Calculated properties

methylated a-SiO2 representing SiOCH, with surface densities of 2.8 nm⁻² for Si-CH3 and 1.4 nm⁻² for OH, (3-aminopropyl)triethoxysilane adsorbed, 1.45 nm² supercell | r2SCAN+rVV10 (remark: not checked against measurements; one patch of a glass that a learned potential made; the slab may have a lower form) | adsorption energy for molecular (undissociated) adsorption, negative if favourable -1.44 eV
a-Si3N4 surface bearing 4.3 NH2 groups and 4.3 NH groups per nm², tricarbonyl(trimethylenemethane)ruthenium adsorbed on a full inhibitor layer of dichlorodimethylsilane (bound by SiMe2Cl2 + H* → SiC2H6Cl* + HCl; 2.6 per nm²), 1.16 nm² supercell | optB88-vdW//r2SCAN+rVV10 (remark: not checked against measurements; one patch of a glass that a learned potential made; the slab has a lower form) | adsorption energy for molecular (undissociated) adsorption, negative if favourable -0.73 eV
pristine Ru(0001), tetrakis(tert-butoxo)hafnium adsorbed on a full inhibitor layer of acetylacetone (enol) (bound by Hacac → C5H7O2* + ½ H2; 2.5 per nm²), 1.57 nm² supercell | rev-vdW-DF2//r2SCAN+rVV10 (remark: not checked against measurements) | adsorption energy for molecular (undissociated) adsorption, negative if favourable -0.99 eV
pristine W(110), MoCl5 adsorbed on a full inhibitor layer of butylphosphonic acid (bound by BuPO3H2 → PC4H10O3* + ½ H2; 5.4 per nm²), 1.48 nm² supercell | optB88-vdW//r2SCAN+rVV10 (remark: not checked against measurements; the adsorbed precursor is ionized, so this holds only at about one per cell) | adsorption energy for molecular (undissociated) adsorption, negative if favourable -1.96 eV
a-Al2O3 slab with 7.2 surface OH per nm², Mo(CO)6 adsorbed on a full inhibitor layer of acetic acid (bound by AcOH + OH* → C2H3O2* + H2O; 5.4 per nm²), 1.11 nm² supercell | HSE06-D3(BJ)//r2SCAN+rVV10 (remark: not checked against measurements; one patch of a glass that a learned potential made; the reference layer relaxed to a lower form; the slab has a lower form) | adsorption energy for molecular (undissociated) adsorption, negative if favourable -0.55 eV